First-principles data

## hexagonal NiTiP (P-6m2)
rSCAN results
density of states within about 0.2 eV of the Fermi level: 0.689 states/eV per atom
mean Fermi velocity: 3.116 10⁵ m/s

## hexagonal AlAu2 (P-62m)
DFT-HSE06 results
remark: doubtful: differences from other cells or methods may come from unequal k-meshes, smearings or other settings
density of states within about 0.2 eV of the Fermi level: 0.252 states/eV per atom

## cubic Mo2W (Fd-3m), at the lattice parameters of WCr2
DFT (LDA) results
density of states within about 0.2 eV of the Fermi level: 0.966 states/eV per atom

## orthorhombic AgNiTi4 (Cmmm)
WC results
density of states within about 0.2 eV of the Fermi level: 0.709 states/eV per atom